First-principles data

| Compound | Space group | Method | Minimum direct gap minus fundamental gap from HSE06 with spin-orbit coupling [eV] | HSE06 energy gap without minus with spin-orbit interaction [eV] |
|---|---|---|---|---|
| Rb2BiH | Cmcm | HSE06 with spin-orbit coupling | 0.02 | 0.32 |
| CdSn5Te6 | R3m, No. 160 | HSE06 with spin-orbit coupling | 0.00 | 0.17 |
| InSeI | P3m1, No. 156 | HSE06 with spin-orbit coupling | 0.00 | 0.35 |
| Pb2ThS4 | I-42d, No. 122 | HSE06 with spin-orbit coupling | 0.39 | 0.63 |
| Tl2GeI4 | P21212, No. 18 | HSE06 with spin-orbit coupling | 0.04 | 0.18 |
| CaPbTi2O6 | R3, No. 146 | HSE06 with spin-orbit coupling | 0.14 | 0.04 |
| Li2SeI6 | C2/m | HSE06 with spin-orbit coupling | 0.00 | 0.18 |
| GaGeSe | P63mc, No. 186 | HSE06 with spin-orbit coupling | 0.00 | 0.10 |
| ScOI | R-3m, No. 166 | HSE06 with spin-orbit coupling | 0.61 | 0.40 |
| SrThN2 | R-3m, No. 166 | HSE06 with spin-orbit coupling | 0.00 | 0.34 |
| CaThAs2 | R-3m | HSE06 with spin-orbit coupling | 0.54 | 0.13 |
| ZnAl2SiP4 | Pmn21, No. 31 | HSE06 with spin-orbit coupling | 0.20 | 0.01 |
| Cu3PSe3S | Pmn21, No. 31 | HSE06 with spin-orbit coupling | 0.01 | 0.02 |
| Zr2N2ICl | Pmm2 | HSE06 with spin-orbit coupling | 0.00 | 0.11 |
| Rb2Br3ClF2 | I4mm, No. 107 | HSE06 with spin-orbit coupling | 0.00 | 0.05 |
| HfSb2Se5 | P-3m1 | HSE06 with spin-orbit coupling | 0.34 | 0.01 |